First-principles data

AM05 predicts that C4Si2Ta3Ti3 (No. 156) (under biaxial strain of +4.5% in the (10-10) plane, other dimensions fixed) has a density of states N(E) averaged over approximately EF ± 0.4 eV of 0.420 states/eV per atom.
PBEsol predicts that NaCl-type barium selenide ((001) biaxial strain, ε = +1.5%) has a total energy per atom referenced to zero strain of 4.747 meV per atom and a mean in-plane stress (negative in compression) of 1.388 GPa.